Relaxed structures from a DFT study of these cases:
- the reaction Hf* + F* + H2O(g) → Hf(OH)* + HF(g) at a top Hf atom (originally bonded to 6 F) on HfF4(100)
- the reaction Hf(OH)* + 3 F* → Hf vacancy + HfF3(OH)(g) at a top Hf atom (originally bonded to 6 F) on HfF4(100)
- the reaction Hf* + 4 F* → Hf vacancy + HfF4(g) at a top Hf atom (originally bonded to 6 F) on HfF4(100)
- the reaction Hf* + 4 F* + H2O(g) → Hf vacancy + HfF3(OH)(g) + HF(g) at a top Hf atom (originally bonded to 6 F) on HfF4(100)
- the etch reaction HfF4(s) + H2O(g) → HfF3(OH)(g) + HF(g) of bulk HfF4 (C2/c)
- a top Hf atom (originally bonded to 6 F) carrying 1 OH (the surface has 1 F fewer) on HfF4(100)

They can include metastable forms and reference structures, such as a clean host or a free molecule. Learned potentials proposed many of the starting structures, and made any amorphous part.

A slab (127 F, 1 H, 32 Hf and 1 O atoms), relaxed in r2SCAN+rVV10 with the first 54 atoms held:
161
Lattice="12.5099 0 0 -3.1301 12.1119 0 0 0 32.5" pbc="T T F"
F 6.862 3.337 6
F -0.847 4.198 6.009
F -0.958 9.393 6
F 3.844 10.254 6.009
F 12.185 1.041 6.611
F 3.534 3.062 6.595
F 4.365 7.097 6.611
F 8.224 9.118 6.595
F 9.27 5.714 6.898
F 1.45 11.769 6.898
F 7.005 0.626 7.086
F -0.815 6.682 7.086
F 9.272 3.13 7.294
F 1.452 9.186 7.294
Hf 7.364 2.529 7.61
Hf 10.753 4.718 7.566
Hf -0.456 8.585 7.61
Hf 2.933 10.774 7.566
F 1.586 2.205 8.095
F 6.276 8.261 8.095
F 4.196 5.037 8.199
F 8.885 11.093 8.199
F 5.468 2.561 8.308
F 10.158 8.617 8.308
F 11.482 2.902 8.389
F 3.661 8.958 8.389
Hf -0.117 1.059 8.47
Hf 3.429 3.119 8.461
Hf 4.573 7.115 8.47
Hf 8.118 9.175 8.461
F 7.421 4.031 8.985
F -0.319 5.206 9.028
F -0.399 10.087 8.985
F 4.371 11.262 9.028
F 1.973 4.347 9.243
F 6.662 10.404 9.243
F 10.512 0.708 9.254
F 3.602 1.217 9.28
F 8.157 1.512 9.276
F 6.129 6.044 9.302
F 2.691 6.764 9.254
F 8.292 7.274 9.28
F 0.337 7.568 9.277
F -1.691 12.1 9.302
F 9.638 5.04 9.384
F 1.818 11.096 9.384
F 0.243 1.979 10.409
F 4.248 3.604 10.396
Hf 7.881 5.522 10.368
Hf 1.084 5.927 10.354
F 4.932 8.034 10.41
F 8.938 9.661 10.396
Hf 0.06 11.578 10.368
Hf 5.774 11.983 10.354
F 7.154 0.307 11.409
F 6.285 4.602 11.415
F 2.779 5.4 11.414
F -0.667 6.363 11.407
F -1.536 10.657 11.411
F 7.469 11.457 11.415
F 4.664 0.395 11.501
F 2.289 0.923 11.519
F 9.437 1.51 11.52
F 8.659 3.915 11.466
F 0.611 4.204 11.455
F 9.353 6.448 11.502
F 6.978 6.98 11.519
F 1.618 7.567 11.52
F 0.838 9.974 11.471
F 5.301 10.26 11.456
F 0.002 0.391 12.348
Hf 0.915 2.272 12.334
Hf 4.384 4.428 12.312
F 4.691 6.447 12.346
Hf 5.604 8.328 12.334
Hf 9.075 10.484 12.311
F 2.783 3.085 12.365
F 7.472 9.141 12.368
F 5.166 2.573 12.737
F 11.424 2.575 12.708
F 3.605 8.632 12.709
F 9.855 8.628 12.733
Hf 5.961 0.711 13.108
F 7.554 2.066 13.096
Hf 9.432 2.868 13.129
F 10.332 4.756 13.074
Hf 10.653 6.769 13.108
F -0.267 8.123 13.089
Hf 1.612 8.923 13.133
F 2.509 10.811 13.074
F 0.897 3.609 13.938
F 5.697 4.767 13.928
F -0.212 5.778 13.926
F 5.59 9.664 13.942
F -2.116 10.817 13.92
F 4.476 11.829 13.927
F 4.015 0.515 13.986
F 9.737 0.986 14.028
F 1.61 1.219 14.031
F 8.087 4.18 14.026
F 3.176 4.912 13.972
F 8.707 6.579 13.988
F 1.917 7.043 14.028
F 6.294 7.274 14.031
F 0.269 10.224 14.041
F 7.868 10.97 13.975
F 6.074 1.44 15.032
F 10.192 3.208 15.044
F -1.742 7.501 15.032
F 2.383 9.262 15.047
Hf 1.428 5.266 15.076
Hf 7.159 5.691 15.086
Hf 6.117 11.323 15.075
Hf -0.667 11.744 15.09
F 8.299 0.775 16.138
F 2.329 3.676 16.054
F 0.485 6.835 16.141
F 7.029 9.746 16.062
F 6.74 3.929 16.19
F -0.165 4.43 16.161
F 8.905 5.228 16.201
F 5.392 6.028 16.182
F -1.089 9.985 16.204
F 4.528 10.479 16.167
F 1.086 11.277 16.201
F -2.445 12.077 16.15
F 2.817 1.168 16.416
F 2.758 6.077 16.446
F 7.493 7.238 16.401
F 10.572 0.038 16.453
Hf 6.875 2.016 16.97
Hf 10.459 4.121 16.979
Hf -0.941 8.069 16.975
Hf 2.641 10.177 16.98
F 11.507 2.293 17.137
F 4.864 2.434 17.058
F 9.555 8.455 17.085
F 8.791 2.901 17.238
F 3.675 8.334 17.15
F 0.974 8.96 17.243
F 6.194 0.079 17.345
F 10.89 6.129 17.345
Hf 12.017 0.458 17.828
Hf 4.215 6.509 17.836
Hf 2.918 2.686 17.875
Hf 7.603 8.737 17.875
F 4.078 4.509 18.148
F 8.805 10.584 18.122
F 1.26 1.281 18.352
F 1.578 3.871 18.54
O 6.001 7.301 18.499
F 6.297 9.971 18.538
F 6.843 2.218 18.831
F 10.525 4.039 18.847
F -0.954 8.25 18.838
F 2.728 10.093 18.849
F 11.126 0.746 19.448
F 3.644 1.938 19.437
F 3.41 6.793 19.509
H 5.948 7.477 19.452
F 8.344 8.154 19.51

A slab (127 F, 1 H, 32 Hf and 1 O atoms), relaxed in r2SCAN+rVV10 with the first 54 atoms held:
161
Lattice="12.5099 0 0 -3.1301 12.1119 0 0 0 32.5" pbc="T T F"
F 6.862 3.337 6
F -0.847 4.198 6.009
F -0.958 9.393 6
F 3.844 10.254 6.009
F 12.185 1.041 6.611
F 3.534 3.062 6.595
F 4.365 7.097 6.611
F 8.224 9.118 6.595
F 9.27 5.714 6.898
F 1.45 11.769 6.898
F 7.005 0.626 7.086
F -0.815 6.682 7.086
F 9.272 3.13 7.294
F 1.452 9.186 7.294
Hf 7.364 2.529 7.61
Hf 10.753 4.718 7.566
Hf -0.456 8.585 7.61
Hf 2.933 10.774 7.566
F 1.586 2.205 8.095
F 6.276 8.261 8.095
F 4.196 5.037 8.199
F 8.885 11.093 8.199
F 5.468 2.561 8.308
F 10.158 8.617 8.308
F 11.482 2.902 8.389
F 3.661 8.958 8.389
Hf -0.117 1.059 8.47
Hf 3.429 3.119 8.461
Hf 4.573 7.115 8.47
Hf 8.118 9.175 8.461
F 7.421 4.031 8.985
F -0.319 5.206 9.028
F -0.399 10.087 8.985
F 4.371 11.262 9.028
F 1.973 4.347 9.243
F 6.662 10.404 9.243
F 10.512 0.708 9.254
F 3.602 1.217 9.28
F 8.157 1.512 9.276
F 6.129 6.044 9.302
F 2.691 6.764 9.254
F 8.292 7.274 9.28
F 0.337 7.568 9.277
F -1.691 12.1 9.302
F 9.638 5.04 9.384
F 1.818 11.096 9.384
F 0.243 1.979 10.409
F 4.248 3.604 10.396
Hf 7.881 5.522 10.368
Hf 1.084 5.927 10.354
F 4.932 8.034 10.41
F 8.938 9.661 10.396
Hf 0.06 11.578 10.368
Hf 5.774 11.983 10.354
F 7.152 0.315 11.404
F 6.284 4.601 11.413
F 2.779 5.4 11.416
F -0.665 6.361 11.41
F -1.535 10.656 11.411
F 7.47 11.458 11.416
F 4.664 0.394 11.5
F 2.288 0.923 11.521
F 9.433 1.51 11.523
F 8.659 3.913 11.465
F 0.613 4.203 11.455
F 9.352 6.449 11.504
F 6.978 6.98 11.518
F 1.621 7.568 11.517
F 0.839 9.972 11.467
F 5.299 10.261 11.456
F 0.003 0.391 12.349
Hf 0.915 2.271 12.335
Hf 4.385 4.428 12.312
F 4.691 6.447 12.347
Hf 5.606 8.327 12.334
Hf 9.078 10.484 12.31
F 2.784 3.083 12.368
F 7.474 9.142 12.364
F 5.168 2.571 12.737
F 11.424 2.576 12.707
F 3.606 8.632 12.709
F 9.856 8.628 12.733
Hf 5.963 0.71 13.106
F 7.553 2.068 13.109
Hf 9.43 2.872 13.13
F 10.333 4.755 13.069
Hf 10.65 6.769 13.111
F -0.267 8.121 13.085
Hf 1.612 8.922 13.125
F 2.512 10.811 13.071
F 0.895 3.61 13.94
F 5.697 4.762 13.923
F -0.22 5.777 13.936
F 5.597 9.662 13.941
F -2.111 10.819 13.921
F 4.493 11.83 13.904
F 4.011 0.517 13.979
F 9.752 0.988 14.024
F 1.606 1.22 14.039
F 8.088 4.189 14.022
F 3.174 4.91 13.975
F 8.714 6.578 14
F 1.913 7.04 14.027
F 6.3 7.272 14.029
F 0.27 10.225 14.035
F 7.878 10.967 13.974
F 6.071 1.408 15.041
F 10.188 3.211 15.048
F -1.738 7.516 15.033
F 2.383 9.265 15.034
Hf 1.428 5.264 15.078
Hf 7.147 5.69 15.095
Hf 6.127 11.328 15.063
Hf -0.657 11.745 15.09
F 8.308 0.786 16.124
F 2.325 3.671 16.06
F 0.482 6.831 16.142
F 7.031 9.752 16.064
F 4.537 10.506 16.145
F 6.742 3.905 16.18
F -0.168 4.429 16.168
F 8.891 5.218 16.214
F 5.387 6.01 16.171
F -1.067 9.989 16.209
F 1.108 11.274 16.191
F -2.438 12.063 16.164
F 2.822 1.162 16.425
F 7.512 7.24 16.407
F 10.577 0.039 16.452
F 2.754 6.07 16.45
Hf 6.879 2.002 16.975
Hf 10.455 4.122 16.982
Hf -0.937 8.071 16.97
F 3.745 8.341 17.034
Hf 2.663 10.156 16.962
F 11.507 2.291 17.14
F 4.869 2.42 17.068
F 9.565 8.49 17.085
F 0.99 8.951 17.234
F 8.794 2.896 17.256
F 10.877 6.137 17.337
F 6.211 0.056 17.366
Hf 12.018 0.461 17.826
Hf 4.18 6.526 17.849
Hf 2.925 2.692 17.879
Hf 7.602 8.74 17.878
F 8.774 10.579 18.147
F 4.089 4.512 18.153
F 1.26 1.284 18.356
F 5.961 7.341 18.36
F 6.272 9.935 18.548
F 1.586 3.871 18.555
F 6.85 2.198 18.837
F -0.926 8.242 18.839
F 2.763 10.017 18.834
F 10.544 4.047 18.85
F 11.118 0.746 19.444
F 3.648 1.951 19.448
O 3.205 6.927 19.389
F 8.346 8.026 19.451
H 2.739 7.352 20.108

A slab (127 F, 1 H, 32 Hf and 1 O atoms), relaxed in r2SCAN+rVV10 with the first 54 atoms held:
161
Lattice="12.5099 0 0 -3.1301 12.1119 0 0 0 32.5" pbc="T T F"
F 6.862 3.337 6
F -0.847 4.198 6.009
F -0.958 9.393 6
F 3.844 10.254 6.009
F 12.185 1.041 6.611
F 3.534 3.062 6.595
F 4.365 7.097 6.611
F 8.224 9.118 6.595
F 9.27 5.714 6.898
F 1.45 11.769 6.898
F 7.005 0.626 7.086
F -0.815 6.682 7.086
F 9.272 3.13 7.294
F 1.452 9.186 7.294
Hf 7.364 2.529 7.61
Hf 10.753 4.718 7.566
Hf -0.456 8.585 7.61
Hf 2.933 10.774 7.566
F 1.586 2.205 8.095
F 6.276 8.261 8.095
F 4.196 5.037 8.199
F 8.885 11.093 8.199
F 5.468 2.561 8.308
F 10.158 8.617 8.308
F 11.482 2.902 8.389
F 3.661 8.958 8.389
Hf -0.117 1.059 8.47
Hf 3.429 3.119 8.461
Hf 4.573 7.115 8.47
Hf 8.118 9.175 8.461
F 7.421 4.031 8.985
F -0.319 5.206 9.028
F -0.399 10.087 8.985
F 4.371 11.262 9.028
F 1.973 4.347 9.243
F 6.662 10.404 9.243
F 10.512 0.708 9.254
F 3.602 1.217 9.28
F 8.157 1.512 9.276
F 6.129 6.044 9.302
F 2.691 6.764 9.254
F 8.292 7.274 9.28
F 0.337 7.568 9.277
F -1.691 12.1 9.302
F 9.638 5.04 9.384
F 1.818 11.096 9.384
F 0.243 1.979 10.409
F 4.248 3.604 10.396
Hf 7.881 5.522 10.368
Hf 1.084 5.927 10.354
F 4.932 8.034 10.41
F 8.938 9.661 10.396
Hf 0.06 11.578 10.368
Hf 5.774 11.983 10.354
F 7.148 0.318 11.398
F 6.286 4.6 11.412
F 2.779 5.398 11.413
F -0.668 6.36 11.408
F -1.536 10.658 11.41
F 7.47 11.458 11.416
F 4.663 0.398 11.496
F 2.289 0.924 11.521
F 9.431 1.509 11.521
F 8.668 3.911 11.455
F 0.612 4.202 11.453
F 9.348 6.443 11.513
F 6.977 6.982 11.516
F 1.619 7.56 11.53
F 0.839 9.976 11.476
F 5.296 10.264 11.455
Hf 0.914 2.27 12.337
Hf 4.382 4.429 12.311
F 4.689 6.45 12.342
Hf 5.604 8.331 12.33
Hf 9.079 10.485 12.313
F 0.003 0.391 12.351
F 2.782 3.084 12.373
F 7.472 9.145 12.362
F 5.167 2.572 12.74
F 11.42 2.575 12.709
F 3.605 8.631 12.709
F 9.857 8.629 12.732
Hf 5.962 0.707 13.095
F 7.552 2.072 13.107
Hf 9.427 2.874 13.125
F 10.342 4.756 13.081
Hf 10.656 6.772 13.112
F -0.265 8.127 13.08
Hf 1.615 8.922 13.141
F 2.511 10.811 13.07
F 0.883 3.613 13.935
F 5.687 4.774 13.914
F -0.207 5.786 13.935
F 5.59 9.663 13.942
F -2.105 10.818 13.922
F 4.491 11.829 13.897
F 4.015 0.517 13.987
F 9.751 0.986 14.017
F 1.607 1.219 14.042
F 8.082 4.22 13.98
F 3.165 4.917 13.974
F 8.728 6.597 14.016
F 6.306 7.281 14.02
F 7.876 10.966 13.976
F 1.915 7.045 14.061
F 0.278 10.221 14.056
F 6.089 1.405 15.027
F -1.712 7.52 15.033
F 2.395 9.268 15.044
F 10.141 3.206 15.057
Hf 1.421 5.254 15.087
Hf 7.146 5.701 15.078
Hf 6.12 11.33 15.064
Hf -0.658 11.745 15.104
F 2.314 3.634 16.025
F 8.303 0.796 16.116
F 6.727 3.895 16.11
F 7.02 9.749 16.061
F -0.194 4.417 16.155
F 8.862 5.205 16.221
F 5.386 6.024 16.152
F 0.5 6.81 16.178
F -1.053 9.996 16.224
F 4.527 10.512 16.163
F 1.139 11.293 16.202
F -2.46 12.047 16.164
F 7.505 7.24 16.411
F 10.566 0.033 16.453
F 2.781 1.132 16.454
F 2.766 5.995 16.507
Hf 6.844 2.016 16.936
F 4.817 2.383 16.916
Hf 10.431 4.118 16.988
Hf -0.932 8.069 16.978
Hf 2.664 10.157 16.993
F 11.47 2.288 17.135
F 3.699 8.323 17.109
F 9.566 8.5 17.06
F 0.988 8.955 17.242
F 8.757 2.884 17.285
F 10.86 6.133 17.325
F 6.239 0.103 17.433
Hf 12.008 0.465 17.828
Hf 2.94 2.722 17.865
Hf 4.202 6.467 17.869
Hf 7.613 8.742 17.872
F 8.766 10.577 18.152
O 4.268 4.444 18.299
F 1.208 1.349 18.364
F 5.951 7.306 18.376
F 1.632 3.959 18.504
F 6.261 9.905 18.547
H 5.082 4.037 18.646
F 6.599 2.612 18.729
F -0.964 8.247 18.84
F 10.519 4.045 18.854
F 2.746 10.076 18.859
F 11.066 0.732 19.425
F 3.665 1.869 19.38
F 3.203 6.862 19.402
F 8.35 7.991 19.428

A slab (127 F, 1 H, 32 Hf and 1 O atoms), relaxed in r2SCAN+rVV10 with the first 54 atoms held:
161
Lattice="12.5099 0 0 -3.1301 12.1119 0 0 0 32.5" pbc="T T F"
F 6.862 3.337 6
F -0.847 4.198 6.009
F -0.958 9.393 6
F 3.844 10.254 6.009
F 12.185 1.041 6.611
F 3.534 3.062 6.595
F 4.365 7.097 6.611
F 8.224 9.118 6.595
F 9.27 5.714 6.898
F 1.45 11.769 6.898
F 7.005 0.626 7.086
F -0.815 6.682 7.086
F 9.272 3.13 7.294
F 1.452 9.186 7.294
Hf 7.364 2.529 7.61
Hf 10.753 4.718 7.566
Hf -0.456 8.585 7.61
Hf 2.933 10.774 7.566
F 1.586 2.205 8.095
F 6.276 8.261 8.095
F 4.196 5.037 8.199
F 8.885 11.093 8.199
F 5.468 2.561 8.308
F 10.158 8.617 8.308
F 11.482 2.902 8.389
F 3.661 8.958 8.389
Hf -0.117 1.059 8.47
Hf 3.429 3.119 8.461
Hf 4.573 7.115 8.47
Hf 8.118 9.175 8.461
F 7.421 4.031 8.985
F -0.319 5.206 9.028
F -0.399 10.087 8.985
F 4.371 11.262 9.028
F 1.973 4.347 9.243
F 6.662 10.404 9.243
F 10.512 0.708 9.254
F 3.602 1.217 9.28
F 8.157 1.512 9.276
F 6.129 6.044 9.302
F 2.691 6.764 9.254
F 8.292 7.274 9.28
F 0.337 7.568 9.277
F -1.691 12.1 9.302
F 9.638 5.04 9.384
F 1.818 11.096 9.384
F 0.243 1.979 10.409
F 4.248 3.604 10.396
Hf 7.881 5.522 10.368
Hf 1.084 5.927 10.354
F 4.932 8.034 10.41
F 8.938 9.661 10.396
Hf 0.06 11.578 10.368
Hf 5.774 11.983 10.354
F 7.148 0.314 11.394
F 6.284 4.6 11.41
F 2.778 5.4 11.415
F -0.666 6.366 11.408
F -1.533 10.654 11.41
F 7.464 11.454 11.42
F 4.664 0.387 11.501
F 2.289 0.924 11.523
F 9.441 1.514 11.514
F 8.662 3.916 11.463
F 0.612 4.204 11.456
F 9.355 6.448 11.501
F 6.978 6.977 11.52
F 1.615 7.568 11.525
F 0.848 9.977 11.478
F 5.297 10.26 11.456
F 0.001 0.389 12.339
Hf 0.916 2.273 12.337
Hf 4.384 4.428 12.309
F 4.69 6.448 12.343
Hf 5.604 8.327 12.334
Hf 9.075 10.482 12.309
F 2.785 3.084 12.371
F 7.473 9.138 12.361
F 5.167 2.571 12.727
F 11.431 2.58 12.712
F 3.604 8.636 12.713
F 9.857 8.626 12.733
Hf 5.962 0.712 13.102
F 7.555 2.071 13.09
Hf 9.435 2.866 13.125
F 10.336 4.753 13.073
Hf 10.653 6.766 13.109
F -0.266 8.123 13.105
Hf 1.614 8.924 13.142
F 2.512 10.812 13.11
F 0.916 3.619 13.945
F 5.702 4.757 13.914
F -0.207 5.776 13.925
F 5.596 9.655 13.945
F -2.115 10.817 13.916
F 4.511 11.838 13.867
F 3.998 0.526 13.978
F 9.763 0.985 14.008
F 1.579 1.217 14.041
F 8.092 4.181 14.014
F 3.187 4.922 13.977
F 8.706 6.574 13.982
F 1.92 7.039 14.022
F 6.292 7.266 14.031
F 0.272 10.233 14.035
F 7.874 10.953 13.979
F 6.076 1.414 15.02
F 10.187 3.203 15.046
F -1.754 7.488 15.039
Hf 1.438 5.282 15.08
Hf 7.155 5.677 15.076
F 2.37 9.232 15.077
Hf 6.112 11.333 15.057
Hf -0.669 11.744 15.087
F 8.314 0.811 16.098
F 2.348 3.743 16.083
F 0.472 6.82 16.142
F 6.999 9.762 16.093
F 4.495 10.543 16.116
F 6.745 3.904 16.164
F -0.169 4.433 16.155
F 8.894 5.218 16.203
F 5.401 5.986 16.173
F -1.069 9.961 16.181
F 1.063 11.289 16.203
F -2.449 12.013 16.186
F 10.573 0.051 16.43
F 2.77 1.197 16.394
F 7.523 7.247 16.378
F 2.777 6.205 16.452
Hf 6.875 2.01 16.968
F 4.862 2.39 17.042
Hf 10.46 4.117 16.978
Hf -0.946 8.064 16.972
Hf 2.617 10.173 17.012
F 11.531 2.286 17.125
F 9.548 8.515 17.073
F 0.978 8.922 17.238
F 6.219 0.082 17.33
F 8.801 2.901 17.257
F 10.864 6.135 17.345
O 3.88 8.496 17.47
Hf 11.997 0.457 17.829
Hf 2.918 2.672 17.882
Hf 4.225 6.502 17.852
Hf 7.602 8.693 17.864
H 4.602 8.965 17.958
F 4.052 4.467 18.085
F 8.621 10.572 18.173
F 1.251 1.223 18.376
F 6.062 7.165 18.387
F 1.543 3.813 18.55
F 6.063 9.714 18.492
F 6.843 2.233 18.826
F 10.568 4.03 18.842
F -0.975 8.261 18.833
F 2.482 10.285 18.881
F 11.05 0.763 19.414
F 3.654 1.926 19.437
F 8.364 8.069 19.458
F 3.447 6.597 19.555

A molecule (3 F, 1 H, 1 Hf and 1 O atoms), relaxed in r2SCAN+rVV10:
6
pbc="F F F"
Hf 0.111 -0.302 0.331
F 1.083 -1.75 -0.408
F -1.448 -0.977 1.168
F 1.185 0.546 1.641
O -0.362 0.929 -1.023
H -0.569 1.554 -1.71
